[LAK on r2SCAN geometries] amorphous InGaZnO4 of low density (5.24 g/cm³), O atom (bonded to 2 In and 1 Ga; 3.65 Å from the defect) at an O vacancy (charge 0; the missing O was bonded to 1 In and 3 Zn; nearest metals Zn at 1.8 Å, In at 1.9 Å, Zn at 2.3 Å and Zn at 2.7 Å) (remark: such values missed their lab check; a learned potential made the glass): quadrupole coupling C_Q of ¹⁷O = 4.70 MHz